Relaxed structures from a DFT study of Ti(CH2)Cl3 adsorbed on Si/Ti-terminated Ti5Si3(0001)

They can include metastable forms and reference structures, such as a clean host or a free molecule. Learned potentials proposed many of the starting structures, and made any amorphous part.

A slab (CCl3H2Si36Ti55, net moment 2.1 μB), relaxed in rev-vdW-DF2 with the first 48 atoms held:
97
Lattice="12.894 0 0 -6.447 11.1665 0 0 0 25" pbc="T T F"
Si 6.447 0.807 6
Si 2.525 1.458 6
Si 10.369 1.458 6
Ti 0 1.858 6
Ti 4.838 2.793 6
Ti 8.056 2.793 6
Si 0 4.529 6
Si 3.922 5.18 6
Si 8.972 5.18 6
Ti 6.447 5.58 6
Ti -1.609 6.515 6
Ti 1.609 6.515 6
Si 6.447 8.251 6
Si -2.525 8.902 6
Si 2.525 8.902 6
Ti 0 9.303 6
Ti -4.838 10.237 6
Ti 4.838 10.237 6
Ti 4.298 0 7.276
Ti 8.596 0 7.276
Ti -2.149 3.722 7.276
Ti 2.149 3.722 7.276
Ti -4.298 7.444 7.276
Ti 4.298 7.444 7.276
Ti 1.609 0.929 8.552
Ti 11.285 0.929 8.552
Ti 6.447 1.864 8.552
Si 3.922 2.264 8.552
Si 8.972 2.264 8.552
Si 0 2.915 8.552
Ti 4.838 4.651 8.552
Ti 8.056 4.651 8.552
Ti 0 5.586 8.552
Si -2.525 5.987 8.552
Si 2.525 5.987 8.552
Si 6.447 6.637 8.552
Ti -1.609 8.373 8.552
Ti 1.609 8.373 8.552
Ti 6.447 9.308 8.552
Si -3.922 9.709 8.552
Si 3.922 9.709 8.552
Si 0 10.36 8.552
Ti 4.298 0 9.829
Ti 8.596 0 9.829
Ti -2.149 3.722 9.829
Ti 2.149 3.722 9.829
Ti -4.298 7.444 9.829
Ti 4.298 7.444 9.829
Ti -1.59 6.527 11.045
Ti 1.601 6.516 11.035
Ti 0 9.194 11.007
Ti -4.878 10.272 11.05
Si 2.546 1.48 11.068
Si 10.345 1.479 11.069
Ti -0.001 1.834 11.074
Ti 4.874 2.809 11.099
Ti 8.021 2.811 11.098
Si 0.002 4.496 11.14
Si 3.888 5.2 11.124
Si 9.006 5.204 11.126
Ti 6.446 5.568 11.072
Si 6.446 8.243 11.052
Ti 4.873 10.27 11.051
Si 6.445 0.747 11.208
Si -2.568 8.915 11.157
Si 2.563 8.908 11.152
Ti 4.218 0.028 12.504
Ti 8.669 0.023 12.5
Ti 2.171 3.67 12.544
Ti 10.724 3.67 12.542
Ti 4.37 7.474 12.516
Ti 8.52 7.483 12.518
Si -0.008 10.256 13.3
Ti 6.438 9.284 13.447
Ti 1.613 0.968 13.468
Ti 11.278 0.954 13.464
Ti 4.907 4.605 13.462
Ti 7.976 4.598 13.459
Ti 0.025 5.758 13.487
Si -2.621 5.946 13.498
Si 2.609 5.949 13.517
Si 3.995 9.748 13.617
Si -4.015 9.763 13.616
Si 3.973 2.272 13.709
Si 8.922 2.267 13.706
Si -0.001 2.93 13.661
Si 6.445 6.591 13.727
Ti 1.668 8.354 13.707
Ti -1.736 8.404 13.758
Ti 6.446 1.619 13.871
H -0.99 6.91 14.841
C 0.031 7.485 14.898
Ti -0.013 9.541 15.645
H 0.358 7.152 15.909
Cl -2.258 9.074 16.149
Cl 2.238 9.056 16.102
Cl 6.439 0.812 16.186

A slab (CCl3H2Si36Ti55, net moment 2.5 μB), relaxed in rev-vdW-DF2 with the first 48 atoms held:
97
Lattice="12.894 0 0 -6.447 11.1665 0 0 0 25" pbc="T T F"
Si 6.447 0.807 6
Si 2.525 1.458 6
Si 10.369 1.458 6
Ti 0 1.858 6
Ti 4.838 2.793 6
Ti 8.056 2.793 6
Si 0 4.529 6
Si 3.922 5.18 6
Si 8.972 5.18 6
Ti 6.447 5.58 6
Ti -1.609 6.515 6
Ti 1.609 6.515 6
Si 6.447 8.251 6
Si -2.525 8.902 6
Si 2.525 8.902 6
Ti 0 9.303 6
Ti -4.838 10.237 6
Ti 4.838 10.237 6
Ti 4.298 0 7.276
Ti 8.596 0 7.276
Ti -2.149 3.722 7.276
Ti 2.149 3.722 7.276
Ti -4.298 7.444 7.276
Ti 4.298 7.444 7.276
Ti 1.609 0.929 8.552
Ti 11.285 0.929 8.552
Ti 6.447 1.864 8.552
Si 3.922 2.264 8.552
Si 8.972 2.264 8.552
Si 0 2.915 8.552
Ti 4.838 4.651 8.552
Ti 8.056 4.651 8.552
Ti 0 5.586 8.552
Si -2.525 5.987 8.552
Si 2.525 5.987 8.552
Si 6.447 6.637 8.552
Ti -1.609 8.373 8.552
Ti 1.609 8.373 8.552
Ti 6.447 9.308 8.552
Si -3.922 9.709 8.552
Si 3.922 9.709 8.552
Si 0 10.36 8.552
Ti 4.298 0 9.829
Ti 8.596 0 9.829
Ti -2.149 3.722 9.829
Ti 2.149 3.722 9.829
Ti -4.298 7.444 9.829
Ti 4.298 7.444 9.829
Ti -0.004 1.763 10.995
Ti -4.853 10.242 11.025
Si 6.443 0.786 11.073
Si 2.561 1.465 11.055
Ti 4.861 2.819 11.089
Ti 8.015 2.815 11.059
Si 3.884 5.204 11.094
Si 8.984 5.197 11.071
Ti 6.434 5.552 11.082
Ti -1.581 6.531 11.085
Ti 1.57 6.538 11.09
Si 6.445 8.219 11.137
Si -2.568 8.924 11.136
Si 2.559 8.927 11.112
Ti -0.004 9.284 11.068
Ti 4.867 10.252 11.06
Si 10.329 1.466 11.173
Si -0.003 4.474 11.211
Ti 8.55 0.021 12.533
Ti 4.325 0.053 12.53
Ti 2.228 3.692 12.52
Ti 10.645 3.74 12.5
Ti 8.581 7.381 12.543
Ti 4.283 7.427 12.552
Si -0.022 2.858 13.293
Ti 1.517 0.824 13.372
Ti 6.415 1.834 13.467
Ti 4.805 4.654 13.487
Ti 8.048 4.672 13.469
Ti -1.536 8.315 13.457
Ti 1.563 8.342 13.461
Ti 6.443 9.462 13.511
Si -3.831 9.645 13.489
Si 8.876 2.297 13.635
Si 3.885 9.713 13.592
Si 3.942 2.267 13.734
Si -2.499 5.991 13.684
Si 2.472 5.983 13.662
Si 6.425 6.624 13.688
Si -0.011 10.315 13.689
Ti 11.261 0.955 13.813
Ti -0.022 5.382 13.84
C 0.17 0.069 14.878
H 1.183 0.357 15.326
H 6.238 10.517 15.64
Ti 0.143 2.283 15.699
Cl 10.819 1.684 16.163
Cl -0.12 4.692 16.155
Cl 1.872 1.992 17.12

A slab (CCl3H2Si36Ti55, net moment 2.5 μB), relaxed in rev-vdW-DF2 with the first 48 atoms held:
97
Lattice="12.894 0 0 -6.447 11.1665 0 0 0 25" pbc="T T F"
Si 6.447 0.807 6
Si 2.525 1.458 6
Si 10.369 1.458 6
Ti 0 1.858 6
Ti 4.838 2.793 6
Ti 8.056 2.793 6
Si 0 4.529 6
Si 3.922 5.18 6
Si 8.972 5.18 6
Ti 6.447 5.58 6
Ti -1.609 6.515 6
Ti 1.609 6.515 6
Si 6.447 8.251 6
Si -2.525 8.902 6
Si 2.525 8.902 6
Ti 0 9.303 6
Ti -4.838 10.237 6
Ti 4.838 10.237 6
Ti 4.298 0 7.276
Ti 8.596 0 7.276
Ti -2.149 3.722 7.276
Ti 2.149 3.722 7.276
Ti -4.298 7.444 7.276
Ti 4.298 7.444 7.276
Ti 1.609 0.929 8.552
Ti 11.285 0.929 8.552
Ti 6.447 1.864 8.552
Si 3.922 2.264 8.552
Si 8.972 2.264 8.552
Si 0 2.915 8.552
Ti 4.838 4.651 8.552
Ti 8.056 4.651 8.552
Ti 0 5.586 8.552
Si -2.525 5.987 8.552
Si 2.525 5.987 8.552
Si 6.447 6.637 8.552
Ti -1.609 8.373 8.552
Ti 1.609 8.373 8.552
Ti 6.447 9.308 8.552
Si -3.922 9.709 8.552
Si 3.922 9.709 8.552
Si 0 10.36 8.552
Ti 4.298 0 9.829
Ti 8.596 0 9.829
Ti -2.149 3.722 9.829
Ti 2.149 3.722 9.829
Ti -4.298 7.444 9.829
Ti 4.298 7.444 9.829
Ti 4.849 2.803 11.025
Ti 7.976 2.844 10.995
Si 6.436 0.771 11.056
Si 2.565 1.484 11.137
Ti 0 1.825 11.085
Si 0.009 4.51 11.071
Si 3.895 5.198 11.137
Ti 6.445 5.547 11.06
Ti -1.57 6.54 11.06
Ti 1.59 6.54 11.081
Si 6.452 8.209 11.112
Si -2.541 8.916 11.073
Si 2.564 8.922 11.094
Ti 0.01 9.269 11.09
Ti -4.852 10.25 11.066
Ti 4.877 10.26 11.091
Si 10.322 1.489 11.211
Si 8.999 5.21 11.173
Ti -2.085 3.801 12.5
Ti 2.101 3.766 12.542
Ti -4.256 7.472 12.532
Ti -2.117 11.117 12.53
Ti 2.086 11.113 12.521
Ti 4.291 7.467 12.553
Si 8.932 2.312 13.294
Ti 6.402 1.997 13.373
Ti 1.521 0.895 13.457
Si 3.821 2.218 13.489
Ti 4.974 4.577 13.511
Ti 0.023 5.585 13.468
Ti -1.619 8.417 13.468
Ti 1.628 8.399 13.487
Ti 6.443 9.365 13.461
Si -2.447 6.055 13.636
Si 6.469 6.668 13.591
Si -0.009 2.892 13.684
Si 2.525 6.012 13.688
Si -3.955 9.74 13.688
Si 3.945 9.757 13.664
Si -0.007 10.343 13.733
Ti 11.118 1.051 13.84
Ti 8.092 4.661 13.815
C 6.422 3.544 14.877
H 6.177 2.522 15.33
H 5.984 4.23 15.637
Ti 8.352 2.46 15.702
Cl 10.569 1.48 16.156
Cl 8.945 4.681 16.163
Cl 7.23 1.121 17.133
